- CuNiIn3 in P3m1: DFT-PBEsol bulk modulus B_0 97 GPa
- CsRbHfCl2I4 in Cm: DFT (LDA) (remark: doubtful) average electron effective mass 0.93 mₑ
- Li3UO4 in I4/mmm, +2% uniaxial strain along [100]: hybrid DFT (HSE06) maximum local spin moment 1.076 μ_B
- KTaAs2 in I-42d, +1.6% biaxial strain in the (001) plane: DFT (r2SCAN) volume per atom 34 Å3/atom
- CsNa2BiBr6 in R3: PBEsol+D3(BJ) calculated E_g 3.5 eV
- Ag2Al in Cmc2_1: r2SCAN+rVV10 near-Fermi-level density of states (DOS, window half-width ≈ 0.2 eV) 0.283 states/eV per atom
- WCo5 in P-62m: SevenNet-0 (machine-learned potential) volume per atom 11 Å3/atom
- Nb5Ga in P2/m, +0.75% axial strain in the [100] direction: DFT (r2SCAN) lowest zone-centre optic mode frequency (negative when imaginary) 97.86 cm⁻¹